First-principles data

Calculations on a BaLa3(11-20) slab [#166] (11.2 Å thick film) with r²SCAN yield a surface formation energy of 0.62 J/m2.
Calculations on a Ti2Pd2Sn(0001) slab [#166] (4.7 Å thick film) with r2SCAN+SOC yield a surface formation energy of 1.72 J/m2.
Calculations on a TmNi2P2(100) slab [#139] (3.8 Å thick film) with PBEsol+U yield a surface formation energy of 1.42 J/m2.
Calculations on the (100) surface of Ta2Mo [C2/m] (4.0 Å film) with r2SCAN+SOC (remark: doubtful: it includes the strain energy of another functional's geometry) yield a surface formation energy of 3.12 J/m2.
Calculations on a Mo2AlC(11-20) slab [#160] (4.5 Å thick film) with HISS (remark: doubtful: it includes the strain energy of another functional's geometry) yield a surface formation energy of 2.67 J/m2.
Calculations on the (001) surface of Ca3Ni4In4 [I-43m] (7.7 Å film) with LDA (remark: doubtful: it includes the strain energy of another functional's geometry) yield a surface formation energy of 1.33 J/m2.
With r²SCAN, we obtain for a TiIn(110) slab [#51] (10.2 Å thick film) a surface formation energy of 1.36 J/m2.
With SevenNet-l3i5 (machine-learned potential), we obtain for a CoPtNi2(110) slab [#99] (5.5 Å thick film) a surface formation energy of 2.04 J/m2.
With HSEsol, we obtain for a W2Co3Pt4(110) slab [#12] (10.3 Å thick film) (remark: doubtful: it includes the strain energy of another functional's geometry) a surface formation energy of 2.97 J/m2.
Calculations on a Nb2CN(11-20) slab [#194] (6.2 Å thick film) with r2SCAN+SOC (remark: doubtful: it includes the strain energy of another functional's geometry) yield a surface formation energy of 2.39 J/m2.
Calculations on an alpha-elemental boron(10-11) slab (8.0 Å thick film) with GGA-PBEsol yield a surface formation energy of 2.54 J/m2.
Calculations on a CaSc4Ni5(110) slab [#123] (9.0 Å thick film) with GGA-PBEsol yield a surface formation energy of 1.30 J/m2.
Calculations on a Ca2O2Cl3(010) slab [#12] (6.0 Å thick film) with GGA-PBEsol yield a surface formation energy of 0.42 J/m2.
With rev-vdW-DF2, we obtain for a K2TiBr4I2(001) slab [#12] (6.2 Å thick film) (remark: doubtful: it includes the strain energy of another functional's geometry) a surface formation energy of 0.13 J/m2.
With PET-MAD-S 1.6 (machine-learned potential), we obtain for the (110) surface of HfZrAg [P4/mmm] (6.8 Å film) a surface formation energy of 1.96 J/m2.
With PET-OMAD-S (machine-learned potential), we obtain for a Pd3AuSn2Sb6(0001) slab [#148] (7.5 Å thick film) a surface formation energy of 0.98 J/m2.
With r²SCAN, we obtain for a CaCu2GeS4(100) slab [#121] (5.8 Å thick film) a surface formation energy of 0.67 J/m2.
Calculations on a Hf2Ni4ZnAl(11-20) slab [#164] (10.1 Å thick film) with r2SCAN+rVV10 (remark: doubtful: it includes the strain energy of another functional's geometry) yield a surface formation energy of 2.41 J/m2.
Calculations on a NbMoSi(001) slab [#62] (16.1 Å thick film) with WC (remark: doubtful: it includes the strain energy of another functional's geometry) yield a surface formation energy of 2.61 J/m2.
With r²SCAN, we obtain for a LiNbO3-type magnesium titanium trioxide(11-20) slab (10.1 Å thick film) a surface formation energy of 1.54 J/m2.
With SevenNet-l3i5 (machine-learned potential), we obtain for a LaCu2F6(010) slab [#12] (8.1 Å thick film) a surface formation energy of 0.34 J/m2.
Calculations on a Ba4SnF10(100) slab [#87] (9.6 Å thick film) with GGA-PBEsol yield a surface formation energy of 0.76 J/m2.
With bond-order (force field), we obtain for the (010) surface of CdZn2Te3 [Imm2] (19.7 Å film) a surface formation energy of 0.71 J/m2.
With r²SCAN, we obtain for an ordered InCl0.6I0.4(100) slab [#12] (12.7 Å thick film) a surface formation energy of -0.01 J/m2.
Calculations on a Ta5Nb6Pd(001) slab [#71] (6.9 Å thick film) with r²SCAN yield a surface formation energy of 2.74 J/m2.
With HSE, we obtain for the (101) surface of RhAuIn4 [P4/mmm] (11.1 Å film) (remark: doubtful: it includes the strain energy of another functional's geometry) a surface formation energy of 0.80 J/m2.
Calculations on a Pt2NiCu3(100) slab [#12] (11.7 Å thick film) with GGA-PBEsol yield a surface formation energy of 2.25 J/m2.
With r²SCAN, we obtain for a Sc2RuZn2(101) slab [#139] (6.3 Å thick film) a surface formation energy of 1.71 J/m2.
With GGA-PBEsol, we obtain for an In2SnS(110) slab [#122] (6.6 Å thick film) a surface formation energy of 0.42 J/m2.
Calculations on a RuTlF6(11-20) slab [#166] (7.7 Å thick film) with optPBE-vdW (remark: doubtful: it includes the strain energy of another functional's geometry) yield a surface formation energy of 0.20 J/m2.
With optB88-vdW, we obtain for the (10-10) surface of Sc2RhGa3 [P63/mmc] (4.5 Å film) (remark: doubtful: it includes the strain energy of another functional's geometry) a surface formation energy of 1.33 J/m2.
Calculations on a RhGaO4(100) slab [#109] (9.5 Å thick film) with SevenNet-l3i5 (machine-learned potential) yield a surface formation energy of 0.77 J/m2.